- Mg-Mo-Pd compound Mg$_2$MoPd$_9$ (P4/mmm, tetragonal), neutral Pd vacancy (VPd) (site 3 of 4), 48-atom cell: r2SCAN meta-GGA average DOS within approximately ±0.4 eV of the Fermi level 0.707 states/eV per atom